Relaxed structures from a DFT study of a Ga vacancy near the interface of Al2SiO5 on GaN(0001)

They can include metastable forms and reference structures, such as a clean host or a free molecule. Learned potentials proposed many of the starting structures, and made any amorphous part.

A periodic cell (Al60Ga149H8N150O152Si30, net moment 3 μB), relaxed in HSE06:
549
Lattice="11.037 11.47 0 -11.92 11.47 0 0.5053 -0.5656 23.5528" pbc="T T T"
N -8.335 12.395 0.038
N 3.144 12.397 0.039
N 0.467 1.664 0.068
N 2.694 3.963 0.096
N -3.404 5.551 0.086
N -1.196 7.847 0.076
N -4.242 8.602 0.057
N 7.236 8.603 0.051
N -10.485 10.137 0.05
N 0.994 10.137 0.051
N -2.099 10.871 0.084
N 9.379 10.872 0.082
N 0.026 13.135 0.068
N 2.254 15.434 0.098
N -3.845 17.021 0.078
N -1.636 19.318 0.069
Ga 3.634 7.538 0.534
Ga -3.461 12.196 0.497
Ga 8.016 12.196 0.499
Ga -6.537 12.963 0.497
Ga 4.942 12.964 0.5
Ga -4.349 15.199 0.541
Ga 3.195 19.006 0.541
Ga 1.42 5.299 0.639
Ga -1.606 6.006 0.623
Ga -4.785 6.822 0.632
Ga -5.63 9.832 0.567
Ga 5.846 9.834 0.561
Ga -8.662 10.556 0.599
Ga 2.817 10.558 0.598
Ga 7.131 15.201 0.551
Ga -7.413 15.982 0.579
Ga 4.067 15.985 0.587
Ga 0.978 16.769 0.637
Ga -2.045 17.478 0.614
Ga -5.226 18.293 0.618
Ga -0.794 3.003 0.652
Ga 0.586 8.332 0.665
Ga -2.543 9.082 0.73
Ga -11.813 11.38 0.723
Ga -0.334 11.381 0.723
Ga -9.678 13.662 0.697
Ga 1.8 13.664 0.698
Ga -1.236 14.474 0.651
Ga 0.145 19.802 0.663
Ga -2.984 20.552 0.723
N -3.88 3.738 2.519
N -7.862 7.561 2.537
N 3.616 7.566 2.528
N -5.631 9.879 2.532
N 5.844 9.879 2.525
N -3.45 12.159 2.481
N 8.028 12.156 2.483
N -6.524 12.913 2.479
N 4.955 12.915 2.481
N -4.326 15.206 2.507
N -7.407 15.964 2.547
N -0.789 2.979 2.597
N 1.43 5.296 2.59
N -1.652 6.039 2.578
N -4.755 6.808 2.588
N 0.563 8.333 2.597
N -2.532 9.1 2.645
N -8.721 10.617 2.56
N 2.756 10.62 2.56
N -11.825 11.378 2.639
N -0.347 11.38 2.64
N -9.628 13.662 2.62
N 1.849 13.663 2.621
N -1.234 14.452 2.597
N 4.069 15.968 2.557
N 0.985 16.766 2.587
N -2.092 17.513 2.566
N -5.197 18.277 2.58
N 0.122 19.803 2.594
N -2.972 20.567 2.636
Ga -2.569 2.465 3.177
Ga 2.755 3.998 3.199
Ga -0.333 4.767 3.218
Ga -3.432 5.523 3.185
Ga -6.533 6.288 3.174
Ga 4.954 6.29 3.151
Ga 1.89 7.064 3.239
Ga -1.204 7.816 3.236
Ga -4.323 8.592 3.208
Ga 7.152 8.58 3.195
Ga -7.398 9.339 3.179
Ga 4.079 9.341 3.176
Ga -10.474 10.116 3.239
Ga 1.003 10.117 3.24
Ga -2.13 10.899 3.227
Ga 9.348 10.893 3.228
Ga -5.205 11.656 3.169
Ga 6.272 11.653 3.172
Ga -8.275 12.394 3.198
Ga 3.202 12.396 3.199
Ga -3.014 13.94 3.175
Ga -6.087 14.697 3.159
Ga 5.392 14.698 3.163
Ga 2.309 15.468 3.197
Ga -0.78 16.24 3.216
Ga -3.88 16.999 3.164
Ga 1.445 18.533 3.236
Ga -1.645 19.287 3.23
Ga 0.528 1.7 3.252
Ga 0.084 13.173 3.253
N -2.554 2.462 5.133
N -3.429 5.523 5.143
N 4.764 6.239 5.073
N -6.529 6.291 5.133
N 7.2 8.778 5.107
N -7.405 9.35 5.143
N 4.062 9.362 5.143
N -5.199 11.647 5.132
N 6.273 11.663 5.134
N -2.996 13.92 5.132
N -6.089 14.687 5.121
N 5.394 14.704 5.123
N -3.726 16.854 5.079
N 0.539 1.696 5.197
N 2.742 3.981 5.158
N -0.332 4.759 5.163
N 1.865 7.069 5.184
N -1.212 7.828 5.181
N -4.321 8.592 5.16
N -10.486 10.123 5.186
N 0.985 10.125 5.187
N -2.114 10.887 5.172
N 9.373 10.895 5.174
N -8.289 12.398 5.157
N 3.188 12.406 5.158
N 0.095 13.168 5.198
N 2.307 15.459 5.155
N -0.763 16.23 5.162
N 1.434 18.533 5.181
N -1.638 19.304 5.178
Ga 0.101 -0.087 5.831
Ga 2.311 2.204 5.812
Ga -0.791 2.977 5.787
Ga -3.879 3.736 5.766
Ga 4.52 4.482 5.79
Ga 1.438 5.273 5.794
Ga -1.659 6.035 5.777
Ga -4.768 6.798 5.767
Ga -7.83 7.568 5.796
Ga 3.639 7.598 5.816
Ga 0.551 8.346 5.829
Ga -2.555 9.097 5.795
Ga 8.953 9.094 5.812
Ga -5.649 9.863 5.788
Ga 5.801 9.879 5.807
Ga -8.72 10.617 5.82
Ga 2.748 10.628 5.822
Ga -0.35 11.383 5.83
Ga -3.438 12.151 5.795
Ga 8.04 12.157 5.793
Ga -6.529 12.914 5.779
Ga 4.947 12.934 5.779
Ga 1.868 13.683 5.811
Ga -1.237 14.451 5.785
Ga -4.34 15.181 5.78
Ga 4.072 15.982 5.771
Ga 1 16.742 5.795
Ga -2.077 17.526 5.79
Ga 0.126 19.815 5.828
N -0.783 2.977 7.737
N -3.879 3.734 7.719
N 4.498 4.502 7.73
N 1.435 5.276 7.742
N -1.649 6.039 7.719
N -4.775 6.798 7.718
N -7.833 7.565 7.742
N 3.633 7.573 7.749
N -2.551 9.095 7.749
N -5.655 9.869 7.743
N 5.814 9.883 7.749
N -3.426 12.155 7.744
N 8.053 12.16 7.743
N -6.54 12.93 7.727
N 4.936 12.938 7.727
N -1.226 14.449 7.736
N -4.324 15.192 7.722
N 4.061 15.984 7.724
N 0.997 16.746 7.742
N -2.08 17.512 7.722
N 0.09 -0.094 7.795
N 2.303 2.201 7.781
N 0.562 8.361 7.781
N 8.938 9.1 7.754
N -8.731 10.615 7.785
N 2.744 10.619 7.787
N -0.356 11.377 7.795
N 1.862 13.677 7.78
N 0.127 19.829 7.781
N 6.698 6.802 7.871
Ga -3.428 5.534 8.305
Ga 7.154 8.602 8.338
Ga -5.206 11.665 8.345
Ga 6.272 11.677 8.346
Ga -3.862 16.995 8.275
Ga 0.522 1.698 8.392
Ga -2.544 2.476 8.372
Ga 2.746 4.001 8.392
Ga -0.328 4.76 8.354
Ga -6.534 6.282 8.398
Ga 4.921 6.277 8.387
Ga 1.879 7.06 8.389
Ga -1.209 7.825 8.361
Ga -4.327 8.581 8.359
Ga -7.41 9.328 8.427
Ga 4.064 9.332 8.436
Ga -2.132 10.867 8.423
Ga 9.351 10.875 8.424
Ga -8.28 12.392 8.41
Ga 3.197 12.396 8.41
Ga 0.08 13.169 8.39
Ga -2.984 13.94 8.374
Ga -6.101 14.715 8.369
Ga 5.38 14.722 8.362
Ga 2.312 15.476 8.391
Ga -0.764 16.228 8.355
Ga 1.449 18.529 8.388
Ga -1.644 19.297 8.369
Ga -10.488 10.139 8.472
Ga 0.986 10.141 8.471
N -3.406 5.547 10.231
N -3.842 17.01 10.218
N -2.53 2.493 10.333
N -0.313 4.755 10.305
N 1.89 7.055 10.321
N -1.174 7.812 10.298
N -4.339 8.568 10.298
N 7.141 8.578 10.292
N -5.211 11.697 10.269
N 6.267 11.702 10.268
N -2.971 13.96 10.333
N -6.108 14.734 10.312
N 5.372 14.738 10.309
N -0.751 16.224 10.304
N 1.452 18.524 10.32
N -1.612 19.283 10.302
N 0.502 1.694 10.356
N 2.735 4.003 10.36
N -6.54 6.259 10.357
N 4.927 6.255 10.357
N -7.41 9.299 10.38
N 4.067 9.3 10.385
N -2.171 10.859 10.402
N 9.308 10.863 10.402
N -8.282 12.386 10.38
N 3.196 12.388 10.38
N 0.061 13.164 10.355
N 2.298 15.476 10.359
N -10.502 10.172 10.486
N 0.975 10.173 10.485
Ga -1.649 6.039 10.847
Ga -4.322 15.264 10.848
Ga -2.091 17.508 10.842
Ga 2.285 2.204 10.886
Ga -3.881 3.795 10.851
Ga -4.761 6.777 10.884
Ga 6.717 6.776 10.858
Ga 0.578 8.324 10.942
Ga -5.636 9.884 10.896
Ga 5.843 9.887 10.895
Ga -6.518 12.937 10.94
Ga 4.96 12.941 10.938
Ga 1.845 13.676 10.884
Ga 0.14 19.793 10.944
Ga -0.779 3.007 10.974
Ga 4.495 4.505 11.041
Ga 1.429 5.301 10.957
Ga -2.571 9.019 10.996
Ga 8.906 9.021 10.993
Ga -0.437 11.41 11.044
Ga 11.043 11.409 11.045
Ga -3.483 12.186 10.959
Ga 7.995 12.189 10.959
Ga -1.22 14.477 10.973
Ga 4.056 15.978 11.041
Ga 0.989 16.771 10.956
Ga -7.843 7.521 11.107
Ga 3.633 7.521 11.108
Ga -8.666 10.593 11.111
Ga 2.811 10.595 11.112
H -2.458 8.658 12.482
H -2.904 20.13 12.48
O -5.475 10.341 12.608
O 6.005 10.353 12.606
O 2.231 2.088 12.746
O -3.908 3.832 12.7
O -1.686 5.671 12.691
O -4.63 6.408 12.67
O 1.79 13.563 12.746
O -4.349 15.301 12.697
O -2.128 17.143 12.687
O -5.069 17.88 12.651
O 0.955 8.188 12.75
O -3.579 12.559 12.828
O 7.901 12.562 12.828
O -6.467 13.294 12.799
O 5.011 13.297 12.798
O 0.517 19.657 12.753
O -0.396 0.382 12.897
O -0.372 3.162 12.88
O 4.151 4.158 12.913
O 1.179 5.457 12.858
O 3.558 7.074 12.886
O -8.189 10.458 12.882
O 3.29 10.459 12.882
O -0.838 11.854 12.896
O -0.815 14.633 12.879
O 3.714 15.633 12.913
O 0.737 16.928 12.856
O 3.117 18.543 12.883
Al -4.81 13.738 13.414
Al 6.668 13.737 13.415
Al 0.613 1.78 13.514
Al -0.343 4.835 13.485
Al -3.283 5.432 13.498
Al 0.172 13.252 13.513
Al -0.787 16.307 13.484
Al -3.726 16.904 13.491
Al -8.058 13.713 13.601
Al 3.421 13.714 13.602
Al 2.151 6.65 13.787
Al 1.708 18.123 13.785
Al -2.419 11.662 13.878
Al 9.059 11.662 13.878
O -3.336 10.098 14
O 8.141 10.098 13.999
Si -5.022 10.078 14.091
Si 6.456 10.08 14.088
Si 0.552 8.818 14.181
Si 0.11 20.288 14.182
Al -5.118 7.043 14.272
Al 6.355 7.045 14.251
Si 4.278 4.765 14.44
O -10.143 10.199 14.449
O 1.337 10.198 14.449
Si -8.613 10.804 14.379
Si 2.866 10.804 14.379
Si 3.836 16.237 14.442
O -0.983 8.884 14.471
O -1.426 20.349 14.47
O -3.346 7.038 14.607
O -5.524 8.648 14.617
O 5.95 8.648 14.604
O -8.468 12.372 14.65
O 3.01 12.373 14.649
O -3.794 18.508 14.597
O 5.561 5.605 14.817
Al -2.643 8.637 14.839
Al 8.833 8.635 14.835
O 5.119 17.074 14.83
O -2.713 4.486 14.87
O -3.151 15.959 14.864
O 2.954 5.51 15.098
O 1.155 7.535 15.072
O -4.801 13.875 15.086
O 6.675 13.874 15.088
O -7.823 14.724 15.132
O 3.653 14.726 15.132
O 2.512 16.983 15.097
O 0.715 19.007 15.073
O 0.781 1.718 15.186
O -5.436 11.181 15.162
O 6.043 11.18 15.162
O 0.339 13.189 15.185
O -0.282 5.252 15.261
O -0.722 16.723 15.26
O -2.201 12.229 15.457
O 9.276 12.229 15.457
O -7.921 10.288 15.835
O 3.558 10.289 15.835
Si -1.709 4.762 16.026
Si -2.15 16.233 16.022
Al 0.106 6.759 16.431
O -2.862 9.24 16.407
O 8.613 9.234 16.406
Al -0.335 18.23 16.43
Al 1.083 0.84 16.576
Al -6.301 11.095 16.645
Al 5.176 11.096 16.645
Al 0.641 12.308 16.573
Si -5.236 13.908 16.581
Si 6.241 13.908 16.583
Al -8.271 13.868 16.739
Al 3.203 13.872 16.741
O -1.372 3.375 16.849
O -6.6 12.987 16.837
O 4.876 12.989 16.838
O -1.813 14.846 16.846
O -10.695 10.594 16.885
O 0.784 10.593 16.884
O 1.767 3.514 16.962
Al 2.778 5.04 16.962
O -1.776 6.115 16.954
Al -2.424 12.826 17.006
Al 9.054 12.824 17.007
O 1.329 14.985 16.959
Al 2.339 16.513 16.962
O -2.218 17.586 16.951
O -5.319 15.355 17.23
O 6.16 15.356 17.232
O -9.214 12.459 17.304
O 2.263 12.459 17.302
O 1.47 6.186 17.415
O -0.305 8.162 17.387
Al -8.812 10.643 17.386
Al 2.666 10.643 17.386
O 1.029 17.657 17.417
O -0.746 19.633 17.388
O -4.133 13.085 17.536
O 7.344 13.085 17.537
Al 0.231 3.247 17.69
O 4.005 3.881 17.744
O 3.895 6.606 17.699
Al -0.208 14.717 17.685
O 3.565 15.353 17.746
O 3.454 18.077 17.699
O -4.764 6.771 17.753
O 6.714 6.771 17.755
Si -3.325 9.7 17.825
Si 8.152 9.698 17.823
O -4.936 10.134 17.768
O 6.542 10.133 17.767
O -0.17 1.393 17.874
O -0.61 12.864 17.871
Si 0.407 9.43 17.967
Si -0.035 20.901 17.968
Al -3.04 6.731 18.228
O -9.443 9.057 18.188
O 2.035 9.056 18.187
O -7.256 10.8 18.206
O 4.221 10.801 18.206
O -2.542 11.188 18.224
O 8.936 11.186 18.222
Al -3.482 18.201 18.227
Si -6.157 6.892 18.533
Si 5.321 6.891 18.532
Al 2.418 7.324 18.45
Al 1.977 18.795 18.451
Al -6.366 15.546 18.6
Al 5.113 15.548 18.602
O -3.021 8.442 18.808
O 8.457 8.442 18.808
O -0.16 4.1 19.148
O -0.599 15.569 19.144
Al -6.031 10.054 19.215
Al 5.446 10.054 19.214
O -0.223 10.202 19.202
Al -1.161 11.623 19.246
Al 10.315 11.622 19.247
O -0.665 21.672 19.202
O -2.636 5.311 19.273
O -6.507 8.3 19.276
O 4.969 8.3 19.276
O -3.075 16.78 19.27
Al -4.378 13.2 19.397
Al 7.099 13.202 19.398
O -2.313 2.546 19.463
O -2.752 14.014 19.46
O 5.37 5.578 19.557
O -5.724 14.283 19.646
O 5.754 14.286 19.649
O 4.931 17.049 19.559
Si -1.706 4.089 19.661
Si -2.145 15.558 19.656
O -4.817 11.55 19.979
O 6.66 11.551 19.979
O 2.069 6.958 20.053
O 1.632 18.43 20.055
O -0.79 0.902 20.899
O -1.228 12.373 20.898
O -6.127 10.017 21.077
O 5.351 10.018 21.075
O 1.418 2.569 21.326
O -1.341 3.816 21.289
O 2.322 4.727 21.324
O -2.086 7.301 21.318
O -10.177 11.097 21.316
O 1.301 11.095 21.317
O -4.253 13.455 21.345
O 7.224 13.454 21.349
O 0.981 14.039 21.325
O -1.78 15.286 21.285
O 1.884 16.196 21.324
O -2.526 18.773 21.312
O -5.128 7.49 21.36
O 6.35 7.489 21.356
O -8.552 9.042 21.377
O 2.922 9.038 21.375
O -3.444 9.839 21.353
O 8.033 9.841 21.351
O -7.313 14.096 21.42
O 4.168 14.091 21.426
Al -2.039 2.146 21.532
Al -5.818 5.872 21.519
Al 5.658 5.871 21.513
O 0.299 6.032 21.49
Si 2.406 6.357 21.503
O 4.043 6.679 21.512
Al -6.873 8.435 21.541
Al 4.604 8.435 21.536
O 0.231 8.649 21.469
Si -4.723 10.791 21.481
Si 6.754 10.792 21.48
Al -2.478 13.616 21.528
Si -5.681 14.406 21.515
Si 5.799 14.407 21.52
O -5.231 15.95 21.506
O 6.248 15.95 21.51
O -0.142 17.501 21.485
Si 1.968 17.827 21.504
O 3.605 18.15 21.515
O -0.207 20.119 21.463
Al 0.467 4.234 21.598
Al 0.028 15.703 21.594
Al -3.551 8.127 21.713
Al 7.927 8.128 21.706
Al 0.83 0.992 21.765
Al 3.048 3.208 21.805
Si -9.959 9.592 21.829
Si 1.518 9.591 21.831
Al 0.391 12.462 21.765
Al 2.61 14.678 21.807
Si -0.602 7.317 21.875
Si -1.042 18.788 21.868
H -2.938 5 22.62
H -1.588 10.224 22.621
H 9.889 10.229 22.618
H -7.884 11.83 22.572
H 3.596 11.834 22.574
H -3.378 16.469 22.613
N -4.742 11.125 23.253
N 6.735 11.127 23.253
N -2.011 1.932 23.431
N 2.313 6.524 23.379
N -2.451 13.402 23.426
N -5.606 14.157 23.416
N 5.874 14.16 23.424
N 1.873 17.994 23.379
N 0.213 4.172 23.531
N -6.006 5.716 23.541
N 5.471 5.715 23.537
N -6.849 8.74 23.504
N 4.628 8.742 23.498
N -0.228 15.641 23.526
